Simulation summary

At the r2SCAN+rVV10 level, Sc₂GeAs (space group Cmcm) shows a formation enthalpy of -1.25 eV/atom.
At the DFT (PBEsol) level, the (130) surface of ZrGe2 (space group Cmcm) shows a work function Φ of 4.14 eV.
At the r2SCAN0 level, YBa₂F₇ (space group C2/c) shows an εs of 11.7.
According to r2SCANh, Nb₄Li₂O₁₁ (space group R3̄c) has a magnetization M of 0.00 μ_B/atom.
According to hybrid DFT (HSE06), In₂CaP₂ (space group P6₃/mmc) has a min[E_CB2(k) − E_CB1(k)] for k near the CBM (HSE06, up to 5 eV) of 0.12 eV.
At the the Boltzmann equation for a metal (on r2SCAN's electron-phonon coupling, with PBEsol's spin-orbit correction) level, platinum sesquisulfide (Pt₂S₃) (space group R3̄m) shows a r2SCAN resistivity of a square wire of width 8 nm at 300 K, including any spin-orbit correction of 62.1 μΩ-cm, a Drude momentum relaxation time of electrons at 300 K in r2SCAN, with any spin-orbit coupling correction included of 10.9 fs, an electrical resistivity anisotropy ratio (max/min) of 188.20 and a phonon-limited electrical resistivity at 300 K in the lowest-resistivity direction of 46.76 μΩ-cm.
According to DFT (r2SCAN), the (100) surface of ZrNbFe4 (space group F-43m) has a surface energy σ of 2.58 J m⁻².
According to optB86b-vdW, SnHgAg₂Se₄ (space group I4̄) has a formation enthalpy of -0.17 eV/atom.
At the DFT (r2SCAN) level, a (311)-oriented Fe₄ZrY surface (space group F4̄3m) shows a surface energy σ of 1.90 J m⁻².
At the DFT (r2SCAN) level, V5SiC2 (space group Immm) shows a density of 5.75 g/cm³, an E_hull (compound itself excluded from the hull) of 93 meV/atom, a cohesive energy (E_coh) of 5.94 eV/atom and a density of states at the Fermi energy of 0.55 per eV per atom.
At the DFT (r2SCAN) level, AgIr₂ (space group P3̄m1) shows a magnetization M of 0.00 μ_B/atom.
According to r2SCAN+rVV10, Mg2In2Te5 (space group C2) (temperature: 300) has a LTC in the direction of easiest heat flow at 300 K from the phonon Boltzmann equation at the r2SCAN level of 3.31 W/m-K, a κL (avg., isotopically pure, 300 K, r2SCAN-BTE) of 2.64 W/m-K, a 4ph scattering rate Γ_4ph normalised by the total rate for heat-carrying modes at 300 K (BTE with r2SCAN force constants) of 10.2 %, a MFP below which phonons contribute 50% of κ_lat at 300 K (r²SCAN, BTE) of 67.1 nm, a κL along a at 300 K (BTE, r2SCAN) of 3.15 W/m-K and a component of the lattice thermal conductivity tensor along b at 300 K (DFT-r2SCAN, BTE) of 2.31 W/m-K.
At the r2SCAN+rVV10 level, MgSb₂Se₄ (space group Cmc2₁) shows a magnetization M of 0.00 μ_B/atom.
At the DFT (r2SCAN) level, a (001)-oriented Al₅Co₂Ta surface (space group I4/mmm) (spin polarization neglected) shows a surface energy σ of 2.17 J m⁻².
At the hybrid DFT (HSE06) level, BiO₅P (space group P2₁2₁2₁) (temperature: 300) shows a lattice thermal conductivity along the c axis at 300 K (BTE, HSE06) of 3.40 W/m-K.
At the DFT (r2SCAN) level, a (111)-oriented Ga₃Dy surface (space group Pm3̄m) shows a work function Φ of 4.05 eV.